Task: estimate the r2SCAN + dilute-defect thermodynamics result for an added Si atom in CoSi (cobalt monosilicide) (P213, cubic) (on a Co site, having kicked out the Co atom) (remark: not checked against measurements; may not be converged with the cell's size).
Answer: low-T effective defect formation energy, E_f^eff, for the on-stoichiometry crystal 6.52 eV